Compound, Symmetry, Case, Functional, Result
ZnCoF6, R-3, "(01-12) surface, ending in F over 2 F", r2SCAN+U, offset of occupied surface levels above the VB edge 0.24 eV; average surface stress (fxx + fyy)/2 (positive in tension) 0.7 N/m
(100)-oriented CaGe₄O₉ surface, C2, "O-terminated, with Ge (out of GeO), O (out of GeO) and O beneath", r²SCAN, offset of occupied surface levels above the VB edge 1.10 eV; average surface stress (fxx + fyy)/2 (positive in tension) -0.3 N/m
(001)-oriented barium hafnium sulfide surface, Pnma, "terminated by 2 S, with S beneath", r²SCAN, offset of occupied surface levels above the VB edge 0.38 eV; average surface stress (fxx + fyy)/2 (positive in tension) 0.5 N/m
(100)-oriented LaY₃O₆ surface, Ia3̄, "terminated by half a layer of O, with half a layer of Y, Y, 2 O, half a layer of O and 2 O beneath", r²SCAN, offset of occupied surface levels above the VB edge 0.62 eV; depth of empty surface states below the conduction band minimum 0.53 eV; average surface stress (fxx + fyy)/2 (positive in tension) -0.1 N/m